Computed values

crystal	system	method	remark	core-level As 3d binding-energy shift (relative to the mean line inside the In0.5Ga0.5As without the defect) [eV]
Al2O3 film on the As-terminated In0.5Ga0.5As(001) substrate	As atom (bonded to 1 S at 2.39 Å, 1 Ga at 2.60 Å and 1 In at 2.69 Å; bonded to the added S; 0.9 Å into the In0.5Ga0.5As from the interface) at an As dangling bond (backed by one As, one Ga and one In) with S in place of the As (charge 0; 1.3 Å into the In0.5Ga0.5As from the interface) in a stack	HSE06 ΔSCF	atoms' shifts narrowly missed their lab check; one small model of the interface; the alloy is an ordered stand-in	0.52